Crystal, Case, Method, Highest harmonic frequency [cm^-1]
[Cu(C₂H₃O₂)(H₂O)]⁰(aq), "linear, singlet, ligand bound by 1 carboxyl O; ligand, in any protonation state: acetate", B3LYP-D4/C-PCM with no outer waters, 3799
[Mn(OH)₃(H₂O)₃]⁰(aq), "octahedral, quintet", B3LYP-D4/C-PCM with no outer waters, 3839
aqueous-phase [MoF₆(OH)]−, "capped octahedral, singlet", B3LYP-D4/C-PCM with no outer waters, 3703
Cu(C₂H₅O₇P₂)(OH)(H₂O)₂²⁻ (aq), "square pyramidal, doublet, ligand bound by 2 phosphoryl O, protonated at alcohol O and phosphoryl O; ligand, in any protonation state: 1-hydroxyethane-1,1-diphosphonate", B3LYP-D4/C-PCM with no outer waters, 3830
aqueous [AlCl2(OH)(H2O)3], "octahedral, singlet", B3LYP-D4/C-PCM with no outer waters, 3847
[Y(C₂O₄)(H₂O)₇]⁺ in aqueous solution, "tricapped trigonal prismatic, singlet, ligand bound by 2 carboxyl O; ligand, in any protonation state: oxalate", B3LYP-D4/C-PCM with no outer waters, 3846
BiCl₅(H₂O)²⁻ (aq), "octahedral, singlet", B3LYP-D4/C-PCM with no outer waters, 3823
aqueous-phase [YF₄(H₂O)₃]−, "distorted capped trigonal prismatic, singlet", B3LYP-D4/C-PCM with no outer waters, 3842